Simulation summary

tetragonal Sr$_8$AuP$_5$ [I$\bar{4}$], oxygen substituting for phosphorus (site 2 of 2), 1 in 10
functional: PBEsol
substitution energy E$_{sub}$: -1.6 eV